DFT results

Task: estimate the r²SCAN result for Mo-site Si at the commensurate MoSi₂(110)/TaN(0001) heterointerface, with tetragonal MoSi₂ and N-terminated TaN of WC type (most favourable site, a single antisite atom per 0.71 nm², 4:9 in-plane cell ratio, misoriented by 0.1°, TaN strained 2.8%/2.5%) (remark: an idealized interface, with no sites tried inside the TaN).
Answer: shortest Si-N interatomic distance around the antisite 1.77 Å, shortest Si-Mo interatomic distance around the antisite 2.45 Å, Bader charge of the Si antisite 1.64 e and Voronoi cell volume of the Si antisite atom 12.8 Å3